We ran DD-r²SCANH on iodine on the tellurium site in tetragonal Ag2ZnSiTe4 (#82) (1 of 20 replaced) and found that its calculated energy gap between occupied and unoccupied states is 0.958 eV, its total spin magnetic moment of the cell is 1 Bohr magnetons and its largest local magnetic moment (spin contribution) is 0.211 Bohr magnetons.
When a neutral magnesium monovacancy (site 4 of 5) in tetragonal Mg14AgIn (#123) (32-atom host supercell, chemical potentials taken from the elemental phases) is calculated with r²SCAN+SOC (remark: doubtful: it includes the strain energy of another functional's geometry), the formation energy is 1.04 eV.
When a (1 0 0) slab of orthorhombic In3Al2P2As3 (#44) (8.2 Å slab) is calculated with HISS, the VBM depth below vacuum is 5.84 eV.
When tetragonal MoRh2Co (#139) is calculated with HSE06 (remark: doubtful: it includes the strain energy of another functional's geometry), the formation energy is -0.27 eV/atom.
When Te substituting for Sb (site 2 of 3) in Al2AsSb (Cm) (1 in 8) is calculated with HSE06 (remark: doubtful), the D(E) averaged from about 0.4 eV below to about 0.4 eV above EF is 0.208 states/eV per atom.
When cubic Ti3Ga2N (#213) is calculated with r2SCAN, the unit-cell edge length a is 6.835 Å, the mass density is 6.180 g/cc, the average distance from each atom to its closest neighbor is 2.261 Å and the minimum atomic pair distance r_min is 2.129 Å.
We ran GFN1-xTB (tight binding) on rhombohedral SnGe3Si3 (#160) and found that its calculated energy gap between occupied and unoccupied states is 0.000 eV.
We ran r2SCAN on monoclinic Pt2BiSbAs2 (#4) and found that its calculated electronic band gap is 0.00 eV.
We ran r2SCAN on a neutral tungsten monovacancy (site 2 of 3) in monoclinic W3Mo (#12) (supercell of 32 atoms, under molybdenum-rich conditions) (remark: doubtful) and found that its formation energy is 3.47 eV.
When BaOsFeO6 (P312) is calculated with r2SCAN (remark: doubtful: the run may have ended in a false, metastable or unconverged electronic or spin state), the net magnetization is 0.22 μB/atom.
We ran HSE06 on tetragonal Ba2AgZn3Sb4 (#115) and found that its formation energy is -0.57 eV/atom.
We ran PBEsol on orthorhombic V2CrPd (#40) and found that its mean interatomic distance between vanadium and its 14 nearest neighbouring atoms is 2.739 Å.
When monoclinic Sc2Zr2Se3S3 (#6) is calculated with HISS, the calculated electronic band gap is 0.00 eV.
We ran HSE06 on orthorhombic Ni3Pt3Al2 (#69) (remark: doubtful: the cell isn't fully relaxed) and found that its calculated electronic band gap is 0.00 eV.
We ran r2SCAN on silicon on the nitrogen site (site 3 of 3) in α-P3N5 (#15) (1 of 30 replaced) and found that its total spin magnetic moment of the cell is 1 Bohr magnetons and its largest local magnetic moment (spin contribution) is 0.274 Bohr magnetons.
When tetragonal FrCuF3 (#140) is calculated with vdW-DF2, the elastic stiffness constant C44 is 20.13 GPa, the Poisson's ratio (Hill) is 0.287, the polycrystalline P-wave velocity is 2.905 km/s, the transverse sound velocity vt of the polycrystalline aggregate is 1.587 km/s and the θD from elastic constants is 197.5 K.